Computed values

At the r2SCAN+SOC level, Ir incorporated on the Pt sublattice (Ir$_{Pt}$) in Hf-Pt-Sn compound Hf$_{6}$PtSn (Pm$\bar{3}$) (1 in 4) (remark: doubtful: it includes the strain energy of another functional's geometry) shows a substitutional energy of 0.48 eV.
According to SOGGA, S incorporated on the O sublattice (S$_{O}$) (2-fold site) in tungsten indium oxide WInO$_{4}$ (P2$_{1}$/c) (1 in 16) (remark: doubtful: it includes the strain energy of another functional's geometry) has a substitutional energy of 3.59 eV.
At the HSE06 level, Ag incorporated on the Cu sublattice (Ag$_{Cu}$) (site 2 of 2) in Cu3 S2 Te2 V1 (Cmm2) (1 in 12) (remark: doubtful: it includes the strain energy of another functional's geometry) shows a substitutional energy of 0.44 eV.
At the PET-MAD-S 1.6 (machine-learned potential) level, Si incorporated on the Sb sublattice (Si$_{Sb}$) in cesium sodium antimonide CsNaSb (I4/mmm) (1 in 10) shows a substitutional energy of 2.13 eV.
At the r2SCAN level, Se incorporated on the Cd sublattice (Se$_{Cd}$) in Cd1 P2 Si1 (I$\bar{4}$2d) (1 in 10) shows a substitutional energy of 2.32 eV.
According to PET-OMat-S (machine-learned potential), Si substituting for B in CdB2GeO6 (R-3) (1 in 8) has a substitutional energy of 0.73 eV.
According to PBEsol, Cd incorporated on the Pd sublattice (Cd$_{Pd}$) in CsCl-type PdAl (1 in 16) (remark: doubtful) has a substitutional energy of 2.29 eV.
At the HSE06 level, Ca incorporated on the Mg sublattice (Ca$_{Mg}$) in As1 Bi1 K2 Mg2 (P4mm) (1 in 8) shows a substitutional energy of -0.47 eV.